Computed values

amorphous Ga-Zn oxide (Ga:Zn = 5:1), O atom (bonded to 3 Ga at 1.82 to 1.95 Å) (the lower in coupling of 2 such), defect-free, quenched sample 3 by r2SCAN with semicore states (remark: such values missed their lab check; a learned potential made the glass) → quadrupole coupling C_Q of ¹⁷O 5.63 MHz
excess fluorine atom in a-Ru<sub>80</sub>P<sub>20</sub>, mean over cells by DFT (r2SCAN) (remark: not checked against measurements; a most stable site has a host atom moved to another place, and a lower one may have been missed; a learned potential made the glass) → zero-point correction to the solution energy at the most stable site (from F2 gas) 0.02 eV
amorphous InGaZnO<sub>4</sub> cooled from the melt at 3 K/ps, In atom (with a share of the trapped electrons; neighbours O at 2.07, 2.14, 2.20, 2.28 and 2.43 Å; nearest metal In at 2.85 Å; 1.89 Å from the defect) at an O vacancy with one H 2.9 Å away (charge -1; as H on metal; the missing O was bonded to 3 In; the metals nearest to the vacant site are In at 1.9 Å, In at 1.9 Å, In at 2.0 Å, Zn at 2.9 Å and Ga at 3.5 Å) by HSE06 on r2SCAN geometries (remark: such values missed their lab check, which had only other elements; a learned potential made the glass; metals trap two of the electrons, and in HSE06 such forms are almost never as stable as charge +1; includes a lasting rearrangement of the glass; the sign means little, as η is near 1) → quadrupole coupling C_Q of ¹¹⁵In 125 MHz, field-gradient asymmetry η 0.97
amorphous InGaZnO_x (In/Ga/Zn molar ratio 5/1/3), Ga atom (bonded to 4 O; 2.74 Å from the defect) at interstitial H (charge -1; as a hydroxyl; nearest metals Zn at 2.6 Å, Zn at 2.6 Å, In at 2.6 Å, In at 2.6 Å and Ga at 2.7 Å) by DFT (r2SCAN) (remark: such values missed their lab check; a learned potential made the glass; metals trap two of the electrons, and in HSE06 such forms are almost never as stable as charge +1; includes a lasting rearrangement of the glass) → quadrupole coupling C_Q of ⁷¹Ga -7.8 MHz, field-gradient asymmetry η 0.69
clean MgO(100) surface, surface Mg atom (bonded to 5 O, and to O of the adsorbate; level with the adsorbate-free surface's top heavy atom; one of 3 alike) beside intact adsorbed Mo(CO)6, coverage 0.71 per nm² by r2SCAN ΔSCF on r2SCAN+rVV10 geometries (remark: its lab check passed, but had no case like this; its calibration, in a metal, may not carry over; a bond of the surface opens) → core-level Mg 2p3/2 binding energy (from the vacuum level of the adsorbate-free surface, calibrated to one measured line) 53.80 eV
first TS in HF<sub>2</sub>⁻-mediated Si-Si bond cleavage of the silicon cluster Si(SiH<sub>3</sub>)(OH)<sub>2</sub>-SiH<sub>3</sub> in water, 6 further explicit waters, etchant at 1 mol/L, associative path; at this point: Si-F forms by B3LYP-D4/C-PCM → Si-Si distance (bond to the leaving group) 2.388 Å, magnitude of the imaginary frequency 120 cm-1, Si-F distance (forming bond) 2.091 Å, angle between the forming bond and the bond to the leaving group 177 degrees
rutile-structured TiO<sub>2</sub> with Ti-site co-substitution of 4 Zn and 8 Ta per 12-f.u. supercell, lowest arrangement found, stress-free, space group P42/mnm, the ideal rutile cell's axes a ≤ b by DFT (LDA) (remark: the same calculation in PBEsol on the r2SCAN+rVV10 structure missed its lab check) → optical permittivity along a 5.57, optical permittivity along b 5.57, optical permittivity along c 5.97
gas-phase dissociation Mo(CO)5(SMe2)⁻ (in loosely held pieces) → Mo(CO)5⁻ + Me2S by ωB97M-V//ωB97X-D3(BJ) (remark: not checked against measurements) → dissociation energy at 0 K 0.22 eV
gaseous Co(CO)2(NO)(PMe3)⁻, doublet, anion of: dicarbonyl(nitrosyl)(trimethylphosphine)cobalt by ωB97X-D3(BJ) → largest C-Co-N angle 125 degrees, smallest C-Co-P angle 99 degrees, largest C-Co-P angle 112 degrees, N-Co-P angle 97 degrees
OH⁻ attack on cluster-modeled low-k organosilicate (Si(OH)<sub>3</sub>-CH<sub>3</sub>) in water with Si-C bond rupture, 4 further explicit waters, etchant at 1 mol/L, associative path by ωB97M-V/C-PCM//B3LYP-D4 (remark: this method missed its lab check) → Gibbs energy of the reactant complex relative to the separated reactants (25 °C) -11.2 kJ/mol, Gibbs energy of the first transition state relative to the separated reactants (Si-O forms, 25 °C) 48.5 kJ/mol, Gibbs energy of the intermediate relative to the separated reactants (adduct, 25 °C) 33.1 kJ/mol, Gibbs energy of the second transition state relative to the separated reactants (Si-C breaks and H transfer, 25 °C) 116.8 kJ/mol, Gibbs energy of the product complex relative to the separated reactants (25 °C) -99.1 kJ/mol
polar orthorhombic (Pca21) HfO<sub>2</sub> with Er on 6.25% of the cation sites and compensating vacancies on 1.56% of the O sites, (001) film at -2% biaxial strain, one quasi-random Hf30Er2O63 cell, lowest unconstrained path found for polarization reversal in 32 formula units by r2SCAN+rVV10 (remark: not checked against measurements; the path passes a structure below both polar states) → switching barrier 30.0 meV per formula unit
amorphous In2O3, In atom (neighbours O at 2.13, 2.18, 2.22, 2.40 and 2.44 Å; H at 1.81 Å; nearest metal In at 3.05 Å; 1.81 Å from the defect) at interstitial H (charge -1; as H on metal; nearest metals In at 1.8 Å, In at 2.0 Å, In at 2.9 Å, In at 3.1 Å and In at 3.1 Å) by r2SCAN ΔSCF (remark: not checked against measurements; a learned potential made the glass; usually not the lowest form at this charge; includes a lasting rearrangement of the glass; without the cell's charged background, about 0.2 eV higher per unit of positive charge) → core-level In 3d binding-energy shift (relative to its element's mean in the defect-free film) 0.17 eV